Within r2SCAN+rVV10, BaNiPb3 [I4mm] is found to have a net magnetic moment μ of 0.00 μB per atom.

CdCu₂Nd₂ [#127] was studied in r2SCAN (remark: 4f moments left out), where its net magnetic moment μ equals 0.00 μB per atom.

Tm5Pd2Cd [I4/mcm] was studied in r2SCAN (remark: 4f moments left out), where its net magnetic moment μ equals 0.07 μB per atom.

Within r2SCAN, quartz-type AsBO₄ is found to have a net magnetic moment μ of 0.00 μB per atom.

Ag₂GeNi₃ [#147] was studied in r2SCAN+rVV10 (remark: the magnetic order is undecided), where its net magnetic moment μ equals 0.03 μB per atom.

Within r2SCAN+rVV10, LuSbZr [#139] is found to have a net magnetic moment μ of 0.00 μB per atom.

Within r2SCAN+rVV10, ITe₂ [#129] is found to have a net magnetic moment μ of 0.00 μB per atom.

Within r2SCAN+rVV10, PbGe2O6 [P-31m] is found to have a net magnetic moment μ of 0.00 μB per atom.

Within r2SCAN, InTiAsO6 [P312] is found to have a net magnetic moment μ of 0.00 μB per atom.

BaN₂O₂Si₂ [#36] was studied in r2SCAN, where its net magnetic moment μ equals 0.00 μB per atom.

Within r2SCAN+rVV10, Cl₄NbOTl [#5] is found to have a net magnetic moment μ of 0.00 μB per atom.

LaBi2O4I [P4/mmm] was studied in HSE06+D3, where its net magnetic moment μ equals 0.00 μB per atom.

Within r2SCAN, LiMgPtSn [#216] is found to have a net magnetic moment μ of 0.00 μB per atom.

ThSiO4 [I41/amd] was studied in r2SCAN+rVV10, where its net magnetic moment μ equals 0.00 μB per atom.

AlInS₃ [#36] was studied in r2SCAN+rVV10, where its net magnetic moment μ equals 0.00 μB per atom.

Within r2SCAN+rVV10, Cs₂Nb₂O₅S [#2] is found to have a net magnetic moment μ of 0.00 μB per atom.

Within PBE, Ge₄La₃Li₄ [#71] is found to have a net magnetic moment μ of 0.00 μB per atom.

4H-SnSe2 [P63mc] was studied in optB86b-vdW, where its net magnetic moment μ equals 0.00 μB per atom.

K2NiF4-type F₄K₂Zn was studied in r2SCAN, where its net magnetic moment μ equals 0.00 μB per atom.

Within r2SCAN, BRh₃Sc [#221] is found to have a net magnetic moment μ of 0.00 μB per atom.

GeKNi [#129] was studied in r2SCAN+rVV10, where its net magnetic moment μ equals 0.00 μB per atom.

Within r2SCAN, AsBa₂Pt₂Si [#4] is found to have a net magnetic moment μ of 0.00 μB per atom.

Within r2SCAN, InNa₅O₄ [#59] is found to have a net magnetic moment μ of 0.00 μB per atom.

Au₂Mg₁₀Pd₉ [#147] was studied in r2SCAN, where its net magnetic moment μ equals 0.00 μB per atom.

AuPS₄ [#82] was studied in optB86b-vdW, where its net magnetic moment μ equals 0.00 μB per atom.

orthorhombic MgN₂Si [#33] was studied in r2SCAN, where its net magnetic moment μ equals 0.00 μB per atom.

Ge₂Ru₂Sr [#139] was studied in PBE, where its net magnetic moment μ equals 0.00 μB per atom.

Within PBE, CrB-type GaLa [#63] is found to have a net magnetic moment μ of 0.00 μB per atom.

PW [#187] was studied in PBEsol, where its net magnetic moment μ equals 0.00 μB per atom.

Within r2SCAN, Bi₃LaSnTi₃ [#69] is found to have a net magnetic moment μ of 0.00 μB per atom.

TiNH [F-43m] was studied in r2SCAN+rVV10, where its net magnetic moment μ equals 0.00 μB per atom.

Within r2SCAN, YNiBeC [P4/nmm] is found to have a net magnetic moment μ of 0.00 μB per atom.